ωB97M-V//r²SCAN+rVV10 run on RuCp2 adsorbed on Si(110), with one H on each top Si atom, molecularly adsorbed at 0.80 per nm² (remark: not checked against measurements) finished: ΔE_ads (negative means binding) = -0.49 eV
RPBE-D3//r²SCAN+rVV10 run on H2S adsorbed at the a-SiO2 surface with an F density of 4.1 per nm², molecularly adsorbed at 0.69 per nm² (remark: not checked against measurements; one small patch, and a learned potential made the glass; the surface is metastable, as it has a lower form) finished: ΔE_ads (negative means binding) = -0.27 eV
r²SCAN+rVV10 run on pyridine adsorbed on bare α-Al2O3(0001), molecularly adsorbed at 0.73 per nm² finished: ΔE_ads (negative means binding) = -2.03 eV
RPA+rSE@PBEsol//r²SCAN+rVV10 run on SiMe3(OMe) adsorbed on β-Si3N4(0001) with 6.0 NH2 and 6.0 NH per nm², molecularly adsorbed at 0.67 per nm² (remark: not checked against measurements) finished: ΔE_ads (negative means binding) = -0.45 eV
r²SCAN+rVV10 run on SOCl2 on Ru(0001) with one hcp-hollow O per four surface Ru atoms in a (2×2) arrangement, molecularly adsorbed at 0.99 per nm² (remark: not checked against measurements; at best metastable, as a reacted form is lower in r2SCAN+rVV10) finished: ΔE_ads (negative means binding) = -0.94 eV
r²SCAN+rVV10 run on adsorbed TiBr4 on bare Ir(111), molecularly adsorbed at 0.98 per nm² (remark: this method missed its lab check) finished: ΔE_ads (negative means binding) = -2.87 eV
rev-vdW-DF2 run on Al(CH3)3 adsorbed on the Mo(110) surface precovered with 10.7 × 10^14 F atoms/cm², periodic surface cell of 1.12 square nanometres (remark: this method missed its lab check on clean surfaces; the layer rearranges into a higher form than its reference, and a lower one may exist; the layer has a lower arrangement that the search missed) finished: binding energy to the surface (negative if bound) = -1.58 eV
RPBE//rev-vdW-DF2 run on SiCl2 adsorbed on Ni/Si-terminated NiSi(111) precovered with 13.0 Si per nm², 1.16 nm² cell (remark: the same calculation in rev-vdW-DF2 missed its lab check on clean surfaces) finished: binding energy to the surface (negative if bound) = -1.41 eV, change in adsorption energy relative to the clean surface (positive = weaker binding) = 0.38 eV
HSE06-D3//r²SCAN+rVV10 run on H2S adsorbed on hydroxylated anatase TiO2(001), with 4.7 terminal OH per nm², coverage 0.78 per nm², intact (remark: not checked against measurements; the real surface's reconstruction is left out) finished: ΔE_ads (negative means binding) = -0.49 eV
rev-vdW-DF2 run on RuCp2 adsorbed on bare RuAl(110), molecularly adsorbed at 1.00 per nm² (remark: the same calculation in r2SCAN+rVV10 missed its lab check; at best metastable, as a reacted form is lower in r2SCAN+rVV10) finished: ΔE_ads (negative means binding) = -0.82 eV
optB88-vdW//rev-vdW-DF2 run on CH2CNH adsorbed on Si-terminated TaSi2(10-12) (remark: the same calculation in rev-vdW-DF2 missed its lab check) finished: binding energy to the surface (negative if bound) = -2.41 eV, reaction energy to form it from the gases CH4, NH3 and H2 = 1.82 eV
HSE06-D3//r²SCAN+rVV10 run on atomic Cl adsorbed on Si0.5Ge0.5(100)-(2×1), with one Cl on each dimer atom, coverage of 0.82 nm⁻² (remark: not checked against measurements; distant slab atoms move, so it may depend on the cell's size; one random arrangement of the alloy; a bond of the surface opens) finished: ΔE_ads (negative means binding) = -1.87 eV, E_ad referenced to 0.5 Cl2 = -0.56 eV